Calculated properties

Interstitial Co in monoclinic HfO2 [P21/c] (net spin 2 μB at charge +1 and 1 μB at charge 0, in a metastable form at charge +1) was studied in DD-r2SCAN (remark: such values missed their lab check), where its vertical photoionization energy for electron emission from charge state 0 equals 2.82 eV.
Within DD-r2SCAN, a silver-for-gallium substitution (Ag_Ga) in InGaZnO4 (IGZO) [#10] (with its cations ordered, net spin 1 μB at charge -1 and 0 μB at charge -2) (remark: such values missed their lab check) is found to have a vertical photoionization energy for electron emission from charge state -2 of 2.14 eV and a vertical luminescence energy for valence-band hole capture, initial defect charge -2 of 1.95 eV.
A niobium-for-silicon substitution (Nb_Si) in alpha-quartz silicon dioxide (net spin 1 μB at charge 0 and 2 μB at charge -1) was studied in r2SCAN meta-GGA (remark: such energies were too low in their lab check), where its vertical photoionization energy for electron emission from charge state -1 equals 2.00 eV and its vertical luminescence energy for valence-band hole capture, initial defect charge -1 equals 4.61 eV.
Within DD-r2SCAN, interstitial F in monoclinic ZrO2 [P21/c] (net spin 2 μB at charge +1 and 1 μB at charge 0, in a metastable form at charge +1) (remark: the same atoms are lower as another defect; the host also self-traps holes; such values missed their lab check) is found to have a vertical hole photoionization energy of the defect in charge state +1 of 1.96 eV.
Within HSE06 hybrid DFT, carbon in an interstitial position (C_i) in β-gallium(III) oxide [#12] (net spin 1 μB at charge -1 and 0 μB at charge -2) (remark: such energies were too low in their lab check) is found to have a vertical photoionization energy for electron emission from charge state -2 of 1.62 eV.
A zirconium-for-silicon substitution (Zr_Si) in β-silicon nitride [#176] (net spin 1 μB at charge -1 and 0 μB at charge -2) was studied in DD-r2SCAN (remark: such values missed their lab check), where its vertical photoionization energy for electron emission from charge state -2 equals 2.73 eV and its vertical luminescence energy for valence-band hole capture, initial defect charge -2 equals 4.22 eV.
Within HISS, interstitial Ir in alpha-Al2O3 [R-3c] (net spin 0 μB at charge -1 and 1 μB at charge -2) (remark: the same atoms are lower as another defect; such values missed their lab check) is found to have a vertical photoionization energy for electron emission from charge state -2 of 4.55 eV and a vertical luminescence energy for valence-band hole capture, initial defect charge -2 of 4.90 eV.